DFT results

r2SCAN ΔSCF on r2SCAN+rVV10 geometries gives a Ga atom (in C2H6Ga; bonded to 2 C, and to 2 O of the surface) of reacted GaMe3 (split into C2H6Ga (on O) and CH3 (on Ga)) on amorphous InGaZnO4 with 6.9 OH per nm² (coverage 0.86 per nm²) (remark: not checked against measurements; one small patch, and a learned potential made the glass; the surface is metastable, as it has a lower form; other products may be lower) a Ga 2p3/2 BE shift vs. Ga with 3 C neighbors in gaseous Me3Ga of -1.39 eV, an initial-state part of the Ga 2p3/2 shift (relative to Ga bonded to 3 C in gaseous GaMe3) of -0.42 eV and a final-state (screening) part of the Ga 2p3/2 shift (relative to Ga bonded to 3 C in gaseous GaMe3) of -0.97 eV.